Simulation summary

a single Cu adatom on Cu(100) with Al in a quarter of its top layer was studied in transition-state theory on RPBE with r²SCAN+rVV10's prefactor (remark: not checked against measurements; the added element's arrangement is assumed), where its rate per path of hopping in the easiest direction (25 °C) equals 2400 s⁻¹, its rate per path of hopping in the easiest direction (100 °C) equals 170000 s⁻¹, its rate per path of hopping in the easiest direction (250 °C) equals 2.2e+07 s⁻¹ and its rate per path of hopping in the easiest direction (400 °C) equals 3.2e+08 s⁻¹. Within transition-state theory on PBEsol with r²SCAN+rVV10's prefactor, a single Cu adatom on S-covered Ru(0001) (θ_S = 0.25 ML) (remark: not checked against measurements; the added element's arrangement is assumed) is found to have a rate per path of hopping in the easiest direction (25 °C) of 2.3e+08 s⁻¹, a rate per path of hopping in the easiest direction (100 °C) of 1.3e+09 s⁻¹, a rate per path of hopping in the easiest direction (250 °C) of 9.3e+09 s⁻¹ and a rate per path of hopping in the easiest direction (400 °C) of 2.8e+10 s⁻¹.